| Compound | Symmetry | Case | Method | Remark | Result |
|---|---|---|---|---|---|
| Eu₂Rh₄AsP₃ | Amm2, #38 | - | DFT-r2SCAN | - | heat of formation -1.05 eV/atom |
| Sc₂Se | I4/mmm, #139 | - | DFT-HSE06 | - | theoretical energy band gap 0.00 eV |
| GaAl2As3 | I-4m2 | -2.4% biaxial strain in the (110) plane | DFT-r2SCAN | - | total energy per atom referenced to zero strain 10.60 meV/atom; mean in-plane stress (negative in compression) -3.152 GPa |
| ZnGa₂Se₂ | R3̄m, #166 | - | DFT-PBEsol | - | calculated density 4.767 g/cm^3; average nearest-neighbor distance ⟨dNN⟩ 2.669 angstrom; lattice parameter along the a axis 3.727 angstrom; unit-cell edge length c 31.51 angstrom; ⟨dNN⟩ (Zn site, 12-fold coordination) 3.647 angstrom |
| Sc2InN3 | P21/m | - | DFT-HSE06 | - | theoretical lowest direct band-gap energy E_dir 2.433 eV |
| Sr₂MoH₂ | Fmmm, #69 | - | DFT-PBEsol | doubtful: two programs disagree under PBEsol | maximum local spin moment 3.403 μB |
| ScRhZnCd₃ | R3m, #160 | - | DFT-r2SCAN | - | V/N 18.1 Å^3/atom |
| MgTe | P4₂/mnm, #136 | - | G0W0+BSE | - | 589 nm refractive index with excitonic contributions included 2.390 |